rev-vdW-DF2 predicts that the band of the symmetric Si-C stretch of CH3 bonded to Si (mixed with the Si-N stretch of N bonded to two C and Si; one mode per cell) at the reacting site after the step N-H* + SiMe2(NMe2)2 → N-SiMe2(NMe2)* + HNMe2 on β-Si3N4(0001) with 6.0 NH2 and 6.0 NH per nm² (1.5 nm² cell) (remark: such values missed their lab check in r2SCAN+rVV10; the product may have lower forms) has a band position (harmonic approximation) of 671 cm^-1.
DFT-HSE06 gives substitutional zirconium on the aluminum site in wurtzite AlN (P6_3mc, no. 186) (most stable geometry for each charge state) (remark: not checked against measurements) a shift of the defect formation energy on -1.5% hydrostatic volume change, q = -1, Fermi level pinned at the valence band maximum of 218 meV, a shift of the defect formation energy on +1.5% hydrostatic volume change, q = -1, Fermi level pinned at the valence band maximum of -213 meV, a change in defect formation energy at -2% biaxial strain in the (001) plane for charge state -1, with the Fermi level at the VBM of 772 meV, a change in defect formation energy at +2% biaxial strain in the (001) plane for charge state -1, with the Fermi level at the VBM of -765 meV, a strain-induced shift in formation energy for the lowest-energy defect orientation, uniaxial stress along [100], -1% strain, q = -1, EF = E_VBM of 138 meV and a strain-induced shift in formation energy for the lowest-energy defect orientation, uniaxial stress along [100], +1% strain, q = -1, EF = E_VBM of -142 meV.
r²SCAN+rVV10 with HSE06 band edges predicts that interstitial W in h-BN (P63/mmc) (remark: a lower state may be missing; spin-orbit coupling matters here, and is left out; less sure for a partly filled d or f shell; the host's gap may be too narrow) has a trap level Et − Ev (+/0) of 2.72 eV and a trap depth Ec − Et (+/0) of 2.80 eV.
rev-vdW-DF2 predicts that a 3-atom Mo cluster on bare Si0.5Ge0.5(100), with buckled dimers (p(2×2)) (unreacted on the surface) (remark: the same calculation in r2SCAN+rVV10 missed its lab check; an atom lies within the surface; may include a change of the surface itself; rests on an intact structure that is metastable against reacting with the surface; the flat form isn't level) has an energy of the heaped or upright form less the flat-lying form of -0.45 eV.
DFT-r2SCAN gives an O vacancy near the interface of amorphous HfO2 on amorphous In3GaZn2O8 (0.7 Å into the amorphous In3GaZn2O8 from interface 2, at a site bonded to 1 Hf + 3 In) (remark: one site in one model; shallow levels aren't counted; a lower structure may be missing) a charge state stable throughout the band gap of amorphous In3GaZn2O8 of 2 e.
RPBE on rescaled rev-vdW-DF2 geometries gives Zn in place of one Si atom 1.9 Å below the Si-terminated TaSi2(10-12) surface (remark: the same calculation in rev-vdW-DF2 missed its lab check on pure metals) a substitution energy E_sub (Zn on the Si site, elemental solid reference states) of 1.35 eV and a seg. energy (ref. like site at depth 4.2 Å, negative favors this site) of 0.30 eV.
LDA on r²SCAN+rVV10 geometries gives an unsupported 4-cation-layer (101) slab cleaved from ferroelectric o-Hf0.5Zr0.5O2 (Pca21) (polar c axis, alternating Hf/Zr planes, (1×2) surface cell, 1 O²⁻ added to the positive face and as many removed from the negative face per 74 Å²) (remark: not checked against measurements; it may have no barrier to the lower form; only metastable) a surface formation energy (mean of both faces) of 1.91 J/m², a relative energy with the bulk monoclinic (P21/c) phase set to zero of 1139.2 meV per cation, an E(film with charges on its faces) − E(bare film), per charge pair of -0.075 eV and a vacuum level step across the film (positive-polarization side minus negative-polarization side) of 0.15 eV.
HISS predicts that missing O atom with N added, near the boundary of amorphous SiO2 on amorphous InGaZnO4 (distance from interface 2 into the amorphous InGaZnO4: 1.2 Å) (remark: one site in one model; includes a wider rearrangement of the stack; not checked against measurements) has a binding energy of N relative to a free N atom (positive if bound), charge state +1 before and after binding of 2.94 eV.
DFT (LDA) predicts that antipolar orthorhombic (Pbca) Hf0.5Zr0.5O2 with Fe on 6.25% of the cation sites and compensating vacancies on 1.56% of the O sites (stress-free, one quasi-random Hf15Zr15Fe2O63 cell) (remark: not checked against measurements) has an energy referenced to the polar Pca21 structure of -10.5 meV per formula unit.
DFT-r2SCAN predicts that an O atom (bonded to 2 Ga and 1 Zn; 3.42 Å from the defect) at interstitial H (charge -1; as a hydroxyl; nearest metals Ga at 2.3 Å, Zn at 2.6 Å, In at 2.8 Å, In at 2.8 Å and Zn at 2.9 Å) in amorphous InGaZnO4 with a low mass density of 5.53 g cm⁻³ (remark: such values missed their lab check; a learned potential made the glass; it may ionize in a larger cell; metals trap two of the electrons, and in HSE06 such forms are almost never as stable as charge +1; includes a lasting rearrangement of the glass; the sign means little, as η is near 1) has a ¹⁷O C_Q of 2.66 MHz and a quadrupole asymmetry parameter η of 0.94.
DFT-HSE06 gives rhenium substituting for molybdenum next to one hydrogen adatom in free-standing monolayer 2H-MoTe2 (remark: the same atoms are lower as another defect; such sites, shapes and spins missed their lab check) a total spin magnetisation (q = +2) of 0.0 Bohr magnetons, a minimum Re–Te distance for defect charge +2 of 2.66 angstrom, a Bader charge of the Re atom in charge state +2 of 0.12 e, a minimum H–Mo distance for defect charge +2 of 1.74 angstrom, a vertical distance of H above the outermost atomic plane, charge +2 of 0.03 angstrom and a Bader charge of the H atom in charge state +2 of -0.21 e.
PW6B95-D3(BJ)//ωB97X-D3(BJ) predicts that an intermediate of the gas-phase ligand exchange RhCp(CO)2 + AlCl3 → RhCl(CO)2 + AlCpCl2 (singlet state, after bond formation but before bond cleavage) (remark: not checked against measurements) has an enthalpy at 298 K with respect to the infinitely separated reactants of -29.5 kJ/mol.
DFT-PBEsol gives polar orthorhombic (space group No. 29) Hf0.5Zr0.5O2 co-substituted with Y (3.12% of cation sites) and Gd (3.12% of cation sites) plus compensating O-site vacancies (1.56% of O sites) (fully relaxed, one Hf15Zr15YGdO63 SQS, lowest unconstrained polarization switching pathway found for 32 f.u.) (remark: not checked against measurements) a ferroelectric switching energy barrier of 40.2 meV per formula unit.
PBEsol ΔSCF on r²SCAN geometries gives an N atom (bonded to 6 Ti at 2.09 to 2.15 Å; 4.3 Å into the electrode from the electrode's outer plane) in a stack of monoclinic ZrO2(010) slab contacted on both sides by TiN(001), with a surplus of 5.5 O atoms nm⁻² (remark: atoms' shifts narrowly missed their lab check; one small model of the interface) a N 1s XPS peak position in binding energy (EF = 0, calibrated to one measured peak) of 397.40 eV, a N 1s CLS vs. mean BE inside the electrode of 0.00 eV, an initial-state shift ΔEB of the N 1s level relative to its mean in the interior of the electrode of 0.00 eV and a final-state effect on the nitrogen 1s binding energy relative to the average inside the electrode of 0.00 eV.
RPBE on r²SCAN geometries predicts that one impact of a neutral 25 eV Ar atom on rearranged form of amorphous SiO2 with F (incident along the normal, on a line that passes 0.56 Å from F 1.4 Å below the top and 0.92 Å from Si 2.3 Å below the top, slab at 0 K) (remark: not checked against measurements; one trajectory, not a mean; a learned potential made the glass) has a net energy change of the relaxed slab plus any departed species at rest, relative to the pristine slab and the free projectile of 3.48 eV.
transition-state theory on r²SCAN+rVV10 gives the etch step *ReF5 + *F → ReF6(g) (the Re is an adatom, and takes F from the terrace) on (0001) surface of rhenium carrying 3.8 F per nm² on the terrace (cell area 1.05 nm²) (remark: not checked against measurements; a higher saddle may lie on the way; the products lie above the transition state) a base-10 logarithm of the rate constant over the barrier, in s⁻¹, at 25 °C of -10.9, a base-10 logarithm of the rate constant over the barrier, in s⁻¹, at 250 °C of -0.8 and a base-10 logarithm of the rate constant over the barrier, in s⁻¹, at 600 °C of 4.6.